DFT results

Within DFT (LDA), VHf2SeS5 (Cm) (remark: doubtful: it includes the strain energy of another functional's geometry) is found to have a heat of formation of -1.49 eV per atom.

Au3Ag6In2 (C2/m) was studied in DFT-r2SCAN, where its heat of formation equals -0.11 eV per atom.

Within PET-OMAD-S (machine-learned potential), Ru6Pt (R-3m) is found to have a heat of formation of 0.09 eV per atom.

TaTi2SnSe8 (P3m1) was studied in r2SCAN+rVV10+SOC (remark: doubtful: it includes the strain energy of another functional's geometry), where its heat of formation equals -0.96 eV per atom.